First-principles data

Formula & Space group & Functional & Result \\
\hline
Mg2AlBiO6 & R3 & RPA@r²SCAN & formation energy -2.39 eV per atom \\
Al1 Ga1 P2 & No. 122 & GGA-PBEsol & lowest optical phonon at the zone centre (negative if imaginary) 109.9 cm⁻¹; mean lattice thermal conductivity at 300 K 39.91 W/(m K); lattice thermal conductivity across the c axis at 300 K 40.14 W/(m K); lattice thermal conductivity along the c axis at 300 K 39.45 W/(m K); mean lattice thermal conductivity at 300 K with a single isotope of each element 40.55 W/(m K) \\
K3TlF4 & Pm-3m & r²SCAN+D3(BJ)-ATM & mean electron effective mass 0.69 electron masses \\
Cd3MoN4 & Pmn21 & HISS & calculated smallest direct gap 3.115 eV \\